Calculated properties

| formula | space group | system | method | remark | largest local magnetic moment (spin contribution) [Bohr magnetons] |
|---|---|---|---|---|---|
| strontium manganese zirconium nitride SrMnZrN₃ | P2₁/m | (110)-oriented surface, 9.0 Å thin film | GGA-PBEsol | - | 1.485 |
| Cs₂IrCl₄Br₂ | I4/mmm | (101)-oriented surface, 11.9 Å thin film | HSE | - | 0.675 |
| H₄MnPO₅F | P1̄ | - | LDA+U | - | 4.659 |
| rubidium chromium chloride RbCrCl₃ | C2/c | substitutional Bi on the Cr site (site 2 of 2), 1 of 8 replaced | r²SCAN | not the ground state | 3.578 |
| manganese titanium selenide Mn₂TiSe₄ | Cm | (010)-oriented surface, 3.5 Å thin film | r²SCAN | - | 4.479 |
| barium titanium iron oxide Ba₃TiFe₂O₉ | P3̄m1 | - | GGA-PBEsol | - | 3.423 |
| Co₂FeAl intermetallic | Fm3̄m | substitutional Cd on the Al site, 1 of 8 replaced | HSE | - | 3.224 |
| Gd₂OS₂ | P2₁/c | (010)-oriented surface, 10.4 Å thin film | HSE | - | 6.938 |